With r²SCAN, we obtain for MnMoF5 [C2/c, #15] a theoretical band gap of 2.05 eV.
Calculations on Sr2ZnO3 [P-3m1] (on the lattice of Ca2ZnO3) with HSE06 yield a theoretical band gap of 4.86 eV.
With PBEsol, we obtain for ZrRuSi [Pnma] (+2.4% uniaxial strain along [001]) a theoretical band gap of 0.00 eV. In the lab, unstrained ZrRuSi (Fe2P type, P-62m) shows a band gap of 0 eV (a metal, no gap).
Calculations on MnNiS2 [R-3m] with HSE06 yield a theoretical band gap of 0.00 eV.
With AK13, we obtain for AgLiAl2O4 [P-6m2, #187] a theoretical band gap of 2.90 eV.
With HSE06, we obtain for Sr3AsClBr2 [P4/mmm] (-1% biaxial strain in the (001) plane) a theoretical band gap of 2.27 eV.
Calculations on Cd5Be3S7Te [Cm] (-3% uniaxial strain along [010], other dimensions held) with HSE06 yield a theoretical band gap of 2.25 eV.
Calculations on NbTa3O5 [Cm, #8] (with the lattice vectors of Ta3NbN5) with OFR2 yield a theoretical band gap of 0.00 eV.